Crystal	Space group	Case	Functional	Remark	Result	lab value
amorphous InGaZnO4 of low density (4.75 g/cm³)	-	O atom (neighbours Ga at 1.84 Å (which has 4 O), Ga at 1.90 Å (4 O), In at 2.11 Å (4 O); 2.3 Å from the defect) at an O vacancy (charge +2; the missing O was bonded to 1 In and 2 Ga; nearest metals In at 2.5 Å, Ga at 2.6 Å, Ga at 2.8 Å, Zn at 3.3 Å and Zn at 3.3 Å), 1 eV broadening, energy scale calibrated to ZnO's measured peak	LAK with a full core hole on r2SCAN geometries	such values missed their lab check; a learned potential made the glass	onset of the O K-edge absorption (where the cross-section reaches 0.25 Mb) 531.87 eV; centroid of the O K-edge absorption (over 528 to 548 eV) 538.59 eV; peak energy of the O K-edge absorption (1st of 3 peaks) 533.8 eV; peak energy of the O K-edge absorption (2nd of 3 peaks) 535.4 eV; peak energy of the O K-edge absorption (3rd of 3 peaks) 538.6 eV	-
Ga-substituted SiGe (F-43m, Ge-site dopant fraction 6.25%, dopant concentration 1.5×10²¹ cm⁻³)	-	ordered alloy, periodic array of neutral dopants, at the undoped r2SCAN lattice, no spin-orbit coupling	LAK on r2SCAN geometries	the same calculation in HSE06 missed its lab check	calculated change in the band gap (undoped host with as many holes in jellium) 0.030 eV; optical effective mass (undoped host with as many holes in jellium) 0.365 m_e; unscreened plasma energy (undoped host with as many holes in jellium) 2.35 eV	-
amorphous In-Zn oxide (In:Zn = 1:1)	-	O atom (neighbours Zn at 1.91 Å (which has 4 O), Zn at 1.95 Å (4 O), In at 2.09 Å (6 O)), defect-free, quenched sample 2, 1 eV broadening, energy scale calibrated to ZnO's measured peak	r2SCAN with half a core hole	not checked against measurements; a learned potential made the glass	peak cross-section of the O K-edge absorption (1st of 4 peaks) 0.91 Mb; peak cross-section of the O K-edge absorption (2nd of 4 peaks) 0.81 Mb; peak cross-section of the O K-edge absorption (3rd of 4 peaks) 0.66 Mb; peak cross-section of the O K-edge absorption (4th of 4 peaks) 0.51 Mb	-
hexagonal cobalt metal (Co)	P6_3/mmc, hexagonal	randomly distributed substitutional P on Co sites, 6.2 per 100 lattice sites, begun with parallel moments, atoms at rest, averaged over directions	r2SCAN + Kubo-Greenwood on PBEsol geometries	not checked against measurements; functionals differ widely on it; this functional tends to overestimate metals' moments	residual resistivity of one spin channel alone (spin parallel to the starting moments) 91 μΩ cm; residual resistivity of one spin channel alone (spin antiparallel to the starting moments) 190 μΩ cm	-
amorphous In-Zn oxide (In:Zn = 2:1)	-	O atom (of a hydroxyl; neighbours In at 2.19 Å (which has 7 O), In at 2.29 Å (4 O), In at 2.43 Å (5 O); H at 1.000 Å; 1.0 Å from the defect) at interstitial H (charge -1; as a hydroxyl; nearest metals In at 2.5 Å, Zn at 2.6 Å, In at 2.7 Å, In at 2.9 Å and In at 2.9 Å)	LAK on r2SCAN geometries	such values missed their lab check; a learned potential made the glass; it may ionize in a larger cell; metals trap two of the electrons, and in HSE06 such forms are almost never as stable as charge +1; includes a lasting rearrangement of the glass	quadrupole coupling C_Q of ¹⁷O -4.90 MHz; field-gradient asymmetry η 0.23	-
alpha-quartz silicon dioxide	-	C at the O position (C_O), charge -1, spin 1/2, about C1 symmetry, nucleus: O with 2 Si at 1.59 to 1.65 Å, 2.82 Å from the atom with the most spin	HSE06	-	principal ¹⁷O hyperfine value (smallest in size) -12.0 MHz; principal ¹⁷O hyperfine value (middle in size) -12.2 MHz; principal ¹⁷O hyperfine value (largest in size) -22.6 MHz; core-polarization part of the isotropic ¹⁷O hyperfine coupling 2.39 MHz	-
gaseous CoCp(CO)(PH3)	-	name: carbonyl(cyclopentadienyl)(phosphine)cobalt	B2GP-PLYP-D3(BJ)//ωB97X-D3(BJ)	not checked against measurements; the double hybrid and the other functionals disagree	adiabatic ionization energy 7.34 eV; adiabatic electron affinity -0.92 eV	-
Si(110), with one F on each top Si atom	-	etch step (*Si)(*SiF)2SiF + H2O(g) → (*Si)(*SiF)SiF(OH) + *SiHF (H2O breaking the Si-Si chain bond), 1.25 nm² cell	HSE06-D3(BJ)//r2SCAN+rVV10	not checked against measurements	adsorption energy before reaction (negative if bound) -0.32 eV; reaction energy (from the separated reactants to the product) -0.04 eV	-
Co(tmeda) adsorbed on Si-terminated CoSi2(111) precovered with 16.1 Si per nm²	-	1.12 nm² cell, tmeda: tetramethylethylenediamine	rev-vdW-DF2	-	shortest bond from adsorbate Co to surface Si 2.12 Å; shortest bond from adsorbate N to surface Si 2.13 Å; Co-N bond length within the adsorbate 2.07 Å; longest C-N bond length within the adsorbate 1.51 Å; C-C bond length within the adsorbate 1.53 Å	-
hexagonal vanadium disilicide (VSi2)	P6_222, hexagonal	(11-21) surface plane, outer planes as cut: VSi2/Si/VSi/VSi2 at depths of 0.0/0.3/0.4/1.8 Å	optB88-vdW//rev-vdW-DF2	not checked against measurements	work function 4.60 eV	VSi2 (P6222): work function = 3.2 eV (298 K)
the gas-phase reaction TaF → Ta + F	-	-	a collision-limit estimate on PBE0-D3(BJ)	not checked against measurements; spin-orbit coupling is treated only roughly	log10 of an upper bound on the high-pressure rate constant in s⁻¹ (200 °C) -45.4; log10 of an upper bound on the high-pressure rate constant in s⁻¹ (300 °C) -34.8; log10 of an upper bound on the high-pressure rate constant in s⁻¹ (400 °C) -27.3	-
polar orthorhombic Hf0.5Zr0.5O2 (space group 29) with a cation-site Ti fraction of 6.25%	-	clamped to the polar phase's (001) plane at 0% biaxial strain, in its own lowest orientation, one quasi-random Hf15Zr15Ti2O64 cell	LDA	not checked against measurements	energy relative to the polar Pca21 film 0.0 meV per formula unit	-
clean (111) facet of Cu	-	reaction [C6H5N]H* + SiH3(NiPr2) → [C6H5N]SiH3* + HNiPr2 (SiH3(NiPr2) = (diisopropylamino)silane) at a full inhibitor layer of aniline (bound by aniline → C6H6N* + ½ H2; 5.4 per nm²), less one molecule per cell,, 1.48 nm² cell	optB88-vdW//r2SCAN+rVV10	not checked against measurements; other bonds change too	reaction energy (from the separated reactants to the adsorbed products) 0.94 eV; reaction energy (from the separated reactants to the separated products) 1.57 eV	-
isolated neutral Sr–W diatomic system	-	lowest electronic state found, classical scattering by the repulsive part of the potential, by centre-of-mass energy	scalar-relativistic PBE0	not checked against measurements	momentum-transfer cross section (at 100 eV) 5.03 Å²; momentum-transfer cross section (at 300 eV) 3.25 Å²; momentum-transfer cross section (at 1000 eV) 1.85 Å²; momentum-transfer cross section (at 3000 eV) 1.02 Å²	-
an isolated pair of neutral P and Cu atoms	-	lowest electronic state found, classical scattering by the repulsive part of the potential, by centre-of-mass energy	scalar-relativistic Hartree-Fock	not checked against measurements	momentum-transfer cross section (at 100 eV) 2.90 Å²; momentum-transfer cross section (at 300 eV) 1.76 Å²; momentum-transfer cross section (at 1000 eV) 0.911 Å²; momentum-transfer cross section (at 3000 eV) 0.426 Å²	-
tetragonal moly disilicide (MoSi2)	I4/mmm, tetragonal	unsupported 1.81-nm-thick nanosheet with (110) faces, made, 8 atomic layers, with 5.6 N atoms/nm² adsorbed in an ordered layer on the top face, 300 K, current along [1-1-1]	RPBE on rescaled r2SCAN geometries	not checked against measurements	ballistic conductance per width (Fermi level shifted by -0.2 eV) 4.03 G₀/nm; ballistic conductance per width (Fermi level shifted by -0.1 eV) 4.18 G₀/nm; ballistic conductance per width (Fermi level shifted by +0.1 eV) 5.38 G₀/nm; ballistic conductance per width (Fermi level shifted by +0.2 eV) 5.45 G₀/nm	-
orthorhombic LuNiC2	Amm2, orthorhombic	-	r2SCAN	not checked against measurements; the lattice has imaginary phonons at 295 K in one or more functionals	ballistic conductance per area (across the (111) plane) 0.432 ×10¹⁵ S/m²; ballistic conductance per area (mean over all planes) 0.356 ×10¹⁵ S/m²	-
gas-phase reaction Hf(CH3O)(MeCp)2(CH3) + HOSiH2OSiH2OH → Hf(OSiH2OSiH2OH)(CH3O)(MeCp)2 + CH4	-	second reactant: a molecular model of a pair of neighbouring silanols; surface modeled: silica	PBE0-D3(BJ)//ωB97X-D3(BJ)	not checked against measurements; a proton relay through the neighboring OH wasn't searched, and can be far lower	activation enthalpy at 298 K (from separated reactants, singlet path) -1.0 kJ/mol	-
Ge-Ge bond breaking by NH3 in aqueous germanium etching (cluster model GeH2(GeH3)-GeH3)	-	3 further explicit waters, etchant at 1 mol/L, direct path with no adduct	PBE0-D3(BJ)/SMD//B3LYP-D4	this method missed its lab check; no saddle was found, so a constrained structure stands in for it; in ωB97M-V/SMD it lies below a neighboring minimum, so is no barrier from that side	Gibbs energy of the first transition state relative to the separated reactants (Ge-N forms and Ge-Ge breaks, 25 °C) 138.2 kJ/mol	-
amorphous SiBCN with 8% H (modelled as Si28B24N54C8H10)	-	reaction B-N + NH3 → B-NH2 + H-N of one molecule with one B-N bond, at one 1.51 Å bond picked for a low product, with the attacked B bonded to 3 N, and the leaving N to 1 B and 2 Si at angles of 96° and 105° to the bond, with the molecule beside it, before it reacts	r2SCAN+rVV10	the glass is a bond-switching model	Bader charge of the attacked B 2.26 e; Bader charge of the leaving N -2.31 e; Bader charge of the molecule's N -1.22 e; Bader charge of the transferred H 0.41 e	-
bare Ir(111)	-	Si atom (in SiH; bonded to H, and to 3 Ir of the surface) of reacted SiH3 (split into SiH (on Ir) and 2 × H (on Ir)), coverage 0.98 per nm²	RPBE ΔSCF on r2SCAN+rVV10 geometries	not checked against measurements; other products may be lower	core-level Si 2p3/2 binding-energy shift (relative to Si bonded to 4 H in gaseous SiH4, after adding the adsorbate-free surface's work function) -1.95 eV	-
regular In-O bond near the a-Al2O3/a-InGaZn4O7 interface	-	2.0 Å into the amorphous InGaZn4O7 from interface 2, total charge 0, reaction: In-O + H2 → In-H + H-O	r2SCAN	one path at one site in one model; not checked against measurements	energy of the initial state relative to the neutral site alone and H2 in the gas 0.52 eV; energy of the transition state relative to the neutral site alone and H2 in the gas 1.30 eV; energy of the final state relative to the neutral site alone and H2 in the gas 0.81 eV	-
[Pt(OH)5(H2O)]- (solvent: water)	-	octahedral, singlet	B3LYP-D4/C-PCM with no outer waters	-	O-H bond length of the most positive H 0.975 Å; zero-point energy 240.1 kJ/mol; coordination number of Pt 6	-
amorphous In-Zn-O with In:Zn = 1:2	-	O atom (bonded to 3 In and 1 Zn at 2.09 to 2.30 Å), defect-free, quenched sample 2	HSE06 on r2SCAN geometries	such values missed their lab check; a learned potential made the glass	quadrupole coupling C_Q of ¹⁷O -2.15 MHz	-